Calculated properties

La₂SnO₂S₃ in Pnma, no. 62, electrons as charge carriers; HSE06+SOC; S at carrier concentration 1e+18 cm⁻³ and T = 900 K: -602 μV/K; S at carrier concentration 1e+19 cm⁻³ and T = 900 K: -406 μV/K; S at carrier concentration 1e+20 cm⁻³ and T = 900 K: -226 μV/K; S at carrier concentration 1e+21 cm⁻³ and T = 900 K: -124 μV/K
Fe6NiP4 in P-6m2; r2SCAN+SOC; Ni orbital magnetic moment (spin quantization axis along [120]): 0.020 μB
NaOsO₂F₂ in P2₁/c, no. 14; r2SCAN meta-GGA; Os-site V_zz: -22.0 ×10²¹ V/m²; EFG asymmetry (Os): 0.27
Sr₂MnMoO₆ in I4/m, no. 87; r2SCAN+U; Sr RMS displacement per axis at 298 K: 0.086 Å; Mn RMS displacement per axis at 298 K: 0.061 Å; Mo RMS displacement per axis at 298 K: 0.058 Å; O RMS displacement per axis at 298 K: 0.095 Å
Rb₃Re₂OBr₁₀ in I4/mmm, no. 139; r2SCAN+rVV10 shifted to the HSE06 gap; optical absorption coefficient for vertical transitions at a wavelength of 589 nm: 4.3 per μm; ideal PCE at 0.5 μm absorber thickness (direct transitions only): 20.5 %
TaV₆Mo₂ in C2/m, no. 12; r2SCAN meta-GGA; A_U: 1.3
LaAuSb2 in P4/nmm; HSE06+D3; G_iso: 45.7 GPa; polycrystalline Young's modulus E: 116 GPa; ν_iso: 0.272; stiffness matrix element C11: 151 GPa; stiffness matrix element C12: 66.0 GPa; stiffness matrix element C13: 57.4 GPa
Ge₅As₂Te₈ in P3̄m1, no. 164, holes; HSE06+SOC; S at carrier concentration 1e+21 cm⁻³ and T = 300 K: 29 μV/K
SiC (111)B [F4̄3m] covered by AlGaN₂ (010) [Pmc2₁] [wurtzite (10-10)]; r2SCAN+rVV10; work of separation per unit area: 2.85 J/m^2; shortest distance across the interface: 1.68 Å; interfacial dipole shift: 0.58 eV
2H-MoS₂, Nb_Mo-Hᵢ complex; HSE06 hybrid DFT; binding energy for (Nb_Mo-Hᵢ)⁰ formed from Nb_Mo⁻¹ + Hᵢ⁺¹ (> 0 is attractive): 0.51 eV
Cr2RhIr in I4/mmm; r2SCAN meta-GGA; formation energy relative to the convex hull: 8 meV per atom
Ba₃Sr₃Sb₂N₂ in P6₃/mmc, no. 194, V_N defect, growth conditions giving the lowest defect formation energy; r2SCAN+rVV10 with HSE06 band edges (remark: further charges may be stable); ΔH_f (E_F = E_VBM + E_g/2): -0.39 eV
Ca₂IrPdSn₄ in Amm2, no. 38; r2SCAN meta-GGA; Ir-site V_zz: -10.0 ×10²¹ V/m²; EFG asymmetry (Ir): 0.57; magnitude of the Ir quadrupole coupling constant: 197 MHz; highest zero-field quadrupole resonance frequency of the Ir nuclei: 104 MHz; Pd-site V_zz: 1.88 ×10²¹ V/m²
chalcopyrite ZnSiP2 in I-42d, interstitial Si; r2SCAN with HSE06 band edges; number of unpaired spins in charge state +4: 0.00; number of unpaired spins in charge state +3: 1
MgIn₂S₄ (100) [Fd3̄m] covered by Ta₂AlC (0001) [P6₃/mmc]; r2SCAN+rVV10; interfacial dipole shift: 1.12 eV
W₃Te₄Se₂ in P6̄m2, no. 187; r2SCAN+rVV10 and r2SCAN; Fröhlich coupling constant α for holes: 0.053; hole polaron stabilization energy: 1.4 meV; hole-polaron mass m_pol: 0.68 mₑ